DFT results

Calculations on O vacancy with 2 added H atoms near the amorphous HfO2/amorphous InGaZnO4 interface (in the amorphous InGaZnO4, 0.8 Å away from interface 1) with HSE06 (remark: one site in one model; a nearby site is lower; a lower state of another sort isn't counted; includes a wider rearrangement of the stack; a lower structure may be missing; the passivant doesn't stay bonded at the defect; not checked against measurements) yield an E_b (positive = bound) vs. 2 isolated interstitial H atoms 5.8 Å into a-InGaZnO4, E_F at the VBM of a-InGaZnO4 of -0.59 eV, an E_b (positive = bound) vs. 2 isolated interstitial H atoms 5.8 Å into a-InGaZnO4, E_F at midgap of a-InGaZnO4 of -0.59 eV and a BE (positive if bound) vs. 2 separate interstitial H 5.8 Å into a-InGaZnO4, E_F set at the a-InGaZnO4 CBM of -0.59 eV.